Simulation summary

MgO: MgO with 2 B and 1 H added, and 2 Mg removed, in charge state +1, structure f6eee2
functional: PBEsol
E − E_start: -0.33 eV

TiN: the TiN(001) surface with 2 Cl and 1 H added, and 1 Ti removed, structure 73894f
functional: PBEsol
E − E_start: -0.03 eV

Ge: germanium with 1 As added and 2 Ge removed, in charge state +1, structure 82f32a
functional: PBEsol
E − E_start: 0.20 eV

Si: silicon with 1 B and 1 H added, and 3 Si removed, structure d16d04
functional: r2SCAN meta-GGA
E − E_start: -0.55 eV

GaN: GaN with 1 C and 1 Mg added, and 2 Ga and 1 N removed, in charge state −2, structure 432fb5
functional: PBEsol
E − E_start: -1.10 eV

Al2O3: α-Al2O3 with 1 C, 2 O and 2 H added, and 1 Al removed, in charge state −1, structure e7ac86
functional: r2SCAN meta-GGA
E − E_start: -2.94 eV

InP: InP with 2 N added, and 2 In and 1 P removed, structure c5a372
functional: PBEsol
E − E_start: -1.79 eV

AlN: AlN with 1 C and 3 O added, and 1 Al and 2 N removed, in charge state −1, structure c6dff5
functional: PBEsol
E − E_start: -2.61 eV

CdTe: CdTe with 2 Cl added and 3 Te removed, in charge state +2, structure e3283b
functional: PBEsol
E − E_start: 0.03 eV

HfO2: polar orthorhombic HfO2 with 4 C and 1 N added, and 3 O removed, in charge state +1, structure 403192
functional: PBEsol
E − E_start: -5.93 eV

SiC: 4H-SiC with 3 Si added and 2 C removed, structure 6f5b3b
functional: PBEsol
E − E_start: 0.72 eV

In2O3: In2O3 with 4 F added and 1 O removed, in charge state −1, structure 1c3090
functional: PBEsol
E − E_start: 0.22 eV

SiO2: α-quartz with 1 N added and 2 O removed, in charge state +1, structure b55d70
functional: PBEsol
E − E_start: -0.24 eV

MoS2: monolayer MoS2 with 3 Mo removed, structure 3be2a3
functional: PBEsol
E − E_start: -0.29 eV

Ru: the Ru(0001) surface with 1 F and 2 H added, structure a7214e
functional: PBEsol
E − E_start: -3.73 eV

Cu: the Cu(111) surface with 2 Cu and 1 Si added, structure ba6e41
functional: PBEsol
E − E_start: -0.21 eV